Simulation summary

Q: What does RPBE give for PtNi3Ge4 (space group P4/mmm) (P = 5 GPa)?
A: The density of electronic states g(E) within roughly 0.2 eV on either side of the Fermi level is 0.560 states/eV per atom.

Task: estimate the LDA result for a two-dimensional crystal of VSeTe (+3% in-plane uniaxial strain perpendicular to the shortest lattice vector, other dimensions fixed).
Answer: density of electronic states g(E) within roughly 0.2 eV on either side of the Fermi level 0.835 states/eV per atom, spin polarisation in the vicinity of the Fermi level -8.99 % and largest local magnetic moment (spin contribution) 0.504 μB

Q: What does PBEsol give for CrTiN2 (space group P4/mmm) (on the lattice of CrZrN2)?
A: The density of electronic states g(E) within roughly 0.2 eV on either side of the Fermi level is 0.421 states/eV per atom, the average vF is 4.765 10⁵ m/s, the spin polarisation in the vicinity of the Fermi level is 1.69 % and the largest local magnetic moment (spin contribution) is 2.696 μB.

Task: estimate the MACE-MPA-0+D3(BJ) (machine-learned potential) result for Cd3BeS2Se2 (space group Cmm2).
Answer: compression modulus 59 GPa

Task: estimate the PET-MAD-S 1.6 (machine-learned potential) result for Cu2TlSe2 (space group I4/mmm) (+2.4% biaxial strain in the (100) plane).
Answer: E(ε) − E(0) 4.612 meV/atom and mean in-plane stress σ∥ (positive = tensile) 1.428 GPa

Q: What does SevenNet-0 (machine-learned potential) give for ordered NbSe1.5Te0.5 (space group P-6m2) (P3m1 ordering, 15% unlike pairs) (remark: doubtful: it includes the strain energy of another functional's geometry)?
A: The energy per atom referenced to the P3m1-ordered phase with 20% unlike pairs is 6.587 meV/atom.

Task: estimate the PBE result for BaSrRuSnO6 (space group I-4).
Answer: net magnetization 0.20 μB per atom

Q: What does PBE give for Hg3Sn (space group C2/m)?
A: The average vF is 10.73 10⁵ m/s.

Task: estimate the PBE result for Sc3LaB (space group Pm-3m).
Answer: density of electronic states g(E) within roughly 0.2 eV on either side of the Fermi level 1.386 states/eV per atom

Q: What does MACE-MPA-0 (machine-learned potential) give for Na2MgC2O6 (space group R-3)?
A: The ΔHf is -2.05 eV/atom.

Q: What does MACE-MPA-0 (machine-learned potential) give for TiGe (space group F-43m) (remark: without LO-TO splitting)?
A: The maximum zone-center phonon frequency (no LO-TO splitting) is 227 cm-1.

Task: estimate the PET-OMAD-S (machine-learned potential) result for CuMg4As3 (space group P-6m2) (remark: without LO-TO splitting).
Answer: maximum zone-center phonon frequency (no LO-TO splitting) 376 cm-1

Task: estimate the r2SCAN result for α-zirconium (+3% equibiaxial strain in (10-10)).
Answer: density of electronic states g(E) within roughly 0.2 eV on either side of the Fermi level 0.945 states/eV per atom and mean in-plane stress σ∥ (positive = tensile) 5.064 GPa

Q: What does MACE-MPA-0 (machine-learned potential) give for Zn5S4Se (space group R3m)?
A: The elastic tensor component C44 is 25.99 GPa, the Poisson's ratio (Hill) is 0.305, the polycrystalline longitudinal sound velocity is 5.028 km/s, the transverse sound velocity vt of the polycrystalline aggregate is 2.662 km/s and the elastic Debye temperature θD is 321.7 K.

Task: estimate the PBEsol result for SnZnTe2 (space group R-3m) (P = 1 GPa).
Answer: density of electronic states g(E) within roughly 0.2 eV on either side of the Fermi level 0.324 states/eV per atom and average vF 8.162 10⁵ m/s

Q: What does HSE03 give for a sheet of LaYGeI2 (remark: doubtful)?
A: The valence band maximum below the vacuum level is 4.72 eV.